Calculated properties

Formula & System & Functional & Remark & Ground-state charge state in the p-type limit (EF at the Si VBM) [e] & q(EF = EC), Si [e] \\
\hline
missing Si atom close to the SiO₂/Si(110) heterointerface & 4.7 Å into the Si from interface 1, at a site bonded to 4 Si & TASK & one site in one model; shallow levels aren't counted & 0.00 & -2 \\
missing Si atom close to the Si₃N₄/Si(001) heterointerface & 3.8 Å into the Si from interface 1 & TASK & one site in one model; shallow levels aren't counted; the defect moves or rebonds away from this site; includes a wider rearrangement of the stack; the carrier is trapped on other atoms nearby & 1 & -2 \\
interstitial hydrogen near the Al₂O₃/Si(001) heterointerface & 0.2 Å into the Si from interface 2, the lower (001) face of Si against Al2O3, bonded to 1 O at charge +1, bonded to 1 Si at charge -1 & r2SCAN meta-GGA & one site in one model; shallow levels aren't counted; its depth differs with its charge & 1 & -1 \\
Si DB backed by three Si atoms near the Si(001)/HfSiO₄ interface & 0.6 Å into the Si from interface 2, the lower (001) face of Si against HfSiO4 & r2SCAN meta-GGA & one site in one model; shallow levels aren't counted & 0.00 & -1 \\
an N vacancy near the interface of Si4O5N2 on Si(001) & 0.6 Å into the Si from interface 1, at a site bonded to 3 Si & HISS & one site in one model; shallow levels aren't counted; the carrier is trapped on other atoms nearby & 1 & -1 \\
an O vacancy near the interface of HfO2 on Si(001) & 6.5 Å into the amorphous HfO2 from interface 1, the upper (001) face of Si against HfO2, at a site bonded to 3 Hf & TASK & one site in one model; shallow levels aren't counted; a lower structure may be missing & 2 & 1 \\
O vacancy near the interface of Hf₀.₅Zr₀.₅O₂/SiO₂ on Si(001) & 1.7 Å into the amorphous SiO2 from interface 3, the second interface of SiO2 with Hf0.5Zr0.5O2, at a site bonded to 2 Si & HISS & one site in one model; shallow levels aren't counted & 2 & 0.00 \\
Si DB backed by three Si atoms near the Si(001)/Si₂N₂O interface & 1.0 Å into the Si from interface 2 & HSE06 hybrid DFT & one site in one model; shallow levels aren't counted & 0.00 & -1 \\